Computed values

O interstitial in low-density amorphous InGaZnO4 (5.24 g/cm³), site relaxing to an O–O peroxide dimer in the 0 charge state, with neighbors Zn at 2.11 Å and In at 2.21 Å on one end, Ga at 1.90 Å and In at 2.25 Å on the other | DD-PBE0 (remark: a learned potential made the glass; not checked against measurements, and a related check on crystals missed; a single hole may be bound too weakly; one site in one model) | (0/−) thermodynamic transition level below the conduction band edge: 1.28 eV | (−/2−) thermodynamic transition level below the conduction band edge: 1.67 eV | (0/−) thermodynamic transition level above the valence band edge: 2.32 eV | (−/2−) thermodynamic transition level above the valence band edge: 1.94 eV
freestanding (-101)-oriented monoclinic Hf0.5Zr0.5O2 (P21/c) thin film with a thickness of 8 cation layers, hafnium and zirconium in alternating planes, 1 × (replacement of 3 O with 2 N) on each side per 35 Å² surface cell | r2SCAN+rVV10 (remark: not checked against measurements) | surface stress f along the 5.21 Å cell axis (f > 0 for tension): -0.34 N/m | diagonal component of the surface stress tensor perpendicular to the 5.21 Å lattice vector (tension taken as positive): 0.28 N/m | magnitude of the surface stress fxy (x along the 5.21 Å cell edge): 0.00 N/m
single adsorbed nickel atom on a pseudomorphic nickel double layer supported on Co(0001) | transition-state theory on RPBE (remark: not checked against measurements; the added element's arrangement is assumed) | site-to-site jump frequency per path along the easiest direction at 25 °C: 9.6e+10 s⁻¹
bare monoclinic WO3(001), ordered monolayer of the sulfonic acid C18H38O3S (R-SO3H → RSO3* + H*, R = octadecyl, H* on a surface anion), 3.69 molecules per nm², 2 per cell | BEEF-vdW on rev-vdW-DF2 geometries (remark: this kind of calculation missed its lab check; such changes were mostly too negative) | coating-induced vacuum level shift without band bending: 0.09 eV
Al-substituted bare GaN(10-10) (single Al, nearest same-type top-layer site not bonded to the reaction site), reaction NH3(g) → NH2* + H* (dissociative adsorption; NH2 goes to the Ga atom and H to the N atom) at two bonded surface atoms (bare Ga and bare N), surface cell area 1.32 nm² | r2SCAN+rVV10 | Bader charge on the reacting Ga atom in the transition state: 1.68 e | Bader charge on the reacting H atom in the transition state: 0.50 e
amorphous In-Ga-Zn oxide (In:Ga:Zn = 1:1:4), In atom (with a share of the trapped electrons; neighbours O at 2.14, 2.17, 2.22 and 2.24 Å; nearest metal In at 2.90 Å; 4.18 Å from the defect) at interstitial H (charge -1; as a hydroxyl; nearest metals Zn at 2.2 Å, Zn at 2.7 Å, In at 2.7 Å, Zn at 2.7 Å and Zn at 2.8 Å) | r²SCAN (remark: such values missed their lab check, which had only other elements; a learned potential made the glass; it may ionize in a larger cell; metals trap two of the electrons, and in HSE06 such forms are almost never as stable as charge +1) | ¹¹⁵In quadrupolar coupling constant C_Q: 196 MHz | asymmetry parameter of the nuclear quadrupole interaction: 0.41
gas-phase dissociation SiPh(OMe) → SiPh + OCH3 | ωB97M-V//ωB97X-D3(BJ) (remark: not checked against measurements) | D_0: 4.71 eV
hydrogen-covered (0001) face of 4H-SiC with bilayer-high surface steps, reaction H* + H* → H2(g) (recombinative desorption) at an atom of a step's edge and a top atom bonded to it (C-H and Si-H), surface cell area 2.62 nm² | HSE06-D3(BJ)//r2SCAN+rVV10 (remark: not checked against measurements) | ΔE to the non-interacting products (reaction energy): 3.12 eV | ΔEr to the adsorbed product state, prior to desorption: 2.96 eV | energy of desorption of the gaseous product: 0.16 eV
the gas-phase ion-pair formation e⁻ + AgS → Ag⁺ + S⁻ + e⁻ | B2GP-PLYP-D3(BJ)//ωB97X-D3(BJ) (remark: not checked against measurements) | thermochemical threshold Eth(0 K): 7.77 eV
free pair of neutral germanium and palladium atoms, lowest electronic state found, relative to the separated-atom limit | scalar-relativistic ωB97M-V (remark: not checked against measurements) | interaction potential at an internuclear distance of 0.7 Å: 674.2 eV | interaction potential at an internuclear distance of 0.8 Å: 413.2 eV | interaction potential at an internuclear distance of 0.9 Å: 259.7 eV | interaction potential at an internuclear distance of 1 Å: 164.0 eV | interaction potential at an internuclear distance of 1.1 Å: 102.0 eV | interaction potential at an internuclear distance of 1.2 Å: 62.43 eV
wurtzite MgO with 1 Be for Mg in 16 formula units, stress-free, space group Pm | r2SCAN+rVV10 (remark: not checked against measurements; the wurtzite cell's phonons weren't tested) | mean distance between magnesium and its coordinating neighbours: 2.024 angstrom | effective coordination number of Mg: 4.9 | mean distance between beryllium and its coordinating neighbours: 1.763 angstrom | effective coordination number of Be: 4
wurtzite AlN with Y on 8.33% of the cation sites, (0001) film at -1% biaxial strain, one quasi-random Al44Y4N48 cell | r2SCAN+rVV10 | density: 3.563 g/cm^3 | effective polar phonon frequency perpendicular to the c axis: 651 cm-1 | effective polar phonon frequency parallel to c: 582 cm-1